Task: estimate the DD-RSH-CAM result for beta-trisilicon tetranitride (at 6 GPa).
Answer: calculated band-gap energy 7.09 eV
Experiment gives Si3N4 (amorphous) at ambient pressure a band gap of 5.0 eV (approximate value).